Calculated properties

DFT (r2SCAN) predicts that SnBa4Sb (space group #141) has a site-projected magnetic moment of Ba of 0.05 Bohr magnetons and a site-projected magnetic moment of Sn of -0.04 Bohr magnetons. DFT (r2SCAN) gives Pd8Fe2As (space group #12) a PDOS(E_F) of iron 3d orbitals per eV per atom of Fe of 0.81, a PDOS(E_F) of palladium 4d orbitals per eV per atom of Pd of 0.32, a PDOS(E_F) of arsenic 4s orbitals per eV per atom of As of 0.069 and a PDOS(E_F) of arsenic 4p orbitals per eV per atom of As of 0.49. DFT (r2SCAN) gives Ti6O (space group #65) a Re ε_r at 633 nm wavelength of 4.3 and an ε_2 at 633 nm of 30. DFT (r2SCAN) predicts that Ru6ZrSc5 (space group #71) has an atomic volume of 16.4 A^3/atom. DFT (r2SCAN) predicts that Hf4ZnC2Sb (space group P-6m2) has a mean Hf Bader volume of 13.8 Å^3, a mean Zn Bader volume of 23.7 Å^3, a mean C Bader volume of 14.2 Å^3 and a mean Sb Bader volume of 26.8 Å^3. r2SCAN+rVV10 gives CH6F6N3P (space group #166) a shear modulus of 9.1 GPa, a Young's modulus of 24.1 GPa, a ν of 0.32, a D_calc of 2.26 g cm⁻³, a K of 19.4 GPa and a universal elastic anisotropy index of 4.9. hybrid DFT (HSE06) predicts that AuV2O6 (space group P-1) has a highest Au on-site moment magnitude within atom-centered spheres of 0.45 Bohr magnetons. DFT (r2SCAN) gives Ra3AlO5 (space group I4/mcm) a total spin moment (SOC included) of 0.97 μB per formula unit.